DFT results

A (100) slab of AlMn2Si (about 8 Å thick, orientation given in the ordered crystal's axes, with gallium in place of the outermost aluminum) was studied in GGA-PBEsol, where its workfunction equals 4.63 eV.